Simulation summary

| Formula | Space group | System | Method | Remark | Result |
|---|---|---|---|---|---|
| HfO2 | Pca21 | Mg on Hf's site next to a vacancy of O, in its lowest form at each charge | DFT (r2SCAN) | its two charges lie on unlike sites or axes; not checked against measurements | (-2/-1) thermodynamic transition level above the valence band edge 3.83 eV; pressure coefficient of ε(-1/-2) − E_V -8 meV/GPa; pressure coefficient of E_C − ε(-1/-2) 19 meV/GPa |
| ZrO2 | Pca21 | Nb on Zr's site | r²SCAN with HSE06 band edges | less sure for a partly filled d or f shell; the host's gap may be too narrow; this method missed its lab check | (0/+1) thermodynamic transition level above the valence band edge 3.99 eV; (0/+1) thermodynamic transition level below the conduction band edge 1.50 eV; (-1/0) thermodynamic transition level above the valence band edge 4.37 eV; (-1/0) thermodynamic transition level below the conduction band edge 1.13 eV |
| 4H-silicon carbide | - | P–vacancy defect pair (P_C–V_Si), C at the h site, Si at the k site, total moment 1 μB for q = -2 and 0 μB for q = -3, metastable geometry for q = -3 | DD-r²SCAN | the same atoms are lower as another defect | (-3/-2) thermodynamic transition level above the valence band edge 2.95 eV; (-3/-2) thermodynamic transition level below the conduction band edge 0.55 eV |
| beta-Si3N4 | P63/m | interstitial Ag, in its lowest form at each charge | DFT (r2SCAN) | not checked against measurements | (0/+1) thermodynamic transition level above the valence band edge 3.78 eV; pressure coefficient of ε(+1/0) − E_V 6 meV/GPa; pressure coefficient of E_C − ε(+1/0) 8 meV/GPa |